Computed values

r²SCAN gives the (001) facet of Rh7Au5Be10 (space group Amm2, orthorhombic) (remark: on the first side of (001), next to Au) a dissociative adsorption barrier of gas-phase H2 (r2SCAN) of 0.6 eV, a r2SCAN energy of H2 fragments coadsorbed on neighboring sites of 0.13 eV and a r²SCAN transition state energy for dissociative chemisorption of H2 of 0.60 eV.